Simulation summary

| crystal | symmetry | system | theory | remark | result |
|---|---|---|---|---|---|
| DyRuB2 (dysprosium ruthenium boride) | Pnma, No. 62 | neutral V_Dy center | GGA-PBEsol | 4f moments left out | ΔM_tot per vacancy 0.00 μB |
| BiIn2O5 (bismuth indium oxide) | C2/c, No. 15 | - | r²SCAN | - | average volume per atom 14 Å3/atom |
| Ba3Cu4Si2 (barium copper silicide) | Cmmm, No. 65 | - | r²SCAN | - | average volume per atom 25 Å3/atom |
| LaCuO3 | R-3c | neutral O vacancy | r²SCAN | - | ΔM_tot per vacancy 0.00 μB |
| Tl6Ti2O7 (thallium titanium oxide) | R-3, No. 148 | (3-1-21) surface plane | r2SCAN+rVV10 | - | E_surf 0.5 J/m^2 |
| AlS (aluminum sulfide) | P-62c, No. 190 | (0001) surface plane | r2SCAN+rVV10 | - | ionization potential 6.2 eV |
| Li4Be3V3O12Cl | P-43n | - | r2SCAN+U | - | heat of formation -2.6 eV atom⁻¹ |
| Sn3Ta7O20 | Cc | - | r²SCAN | the magnetic order is undecided | site magnetic moment (max.) 0.10 μB; volume magnetization μ0M 0.03 T; magnitude of the spin polarisation of the Fermi-level density of states 49 %; E(lowest non-FM order) − E(FM) 2.1 meV per magnetic atom |
| BaAuBi intermetallic | P6_3/mmc, No. 194 | - | r2SCAN+rVV10 | - | heat of formation -0.9 eV atom⁻¹ |
| AlZn7Cu16BiGe7S32 | P-42m, No. 111 | - | B3LYP | - | calculated band gap Eg 1.3 eV |
| TiGa4Sc2CdO12 | P-1, No. 2 | - | r²SCAN | - | shear elastic modulus 65 GPa; E-modulus 171 GPa |
| NaBiS2 (sodium bismuth sulfide) | Fdd2, No. 43 | (1 0 1) surface plane | r²SCAN | - | E_surf 0.3 J/m^2 |